Computed values

pristine Ru(0001), C atom (bonded to 2 H and 2 C; one of 2 alike) of intact adsorbed (benzene)(1,3-cyclohexadiene)ruthenium, surface coverage 0.99 nm⁻² / RPBE ΔSCF on r2SCAN+rVV10 geometries (remark: not checked against measurements; partly dissociated, with a bond stretched by over 18%; the hole is probably overscreened in this small cell; a charge-transfer final state, so the main line may lie higher) / core-level C 1s binding-energy shift (relative to C bonded to 2 H and 2 C in gaseous Ru(C6H6)(chd), after adding the adsorbate-free surface's work function) 0.14 eV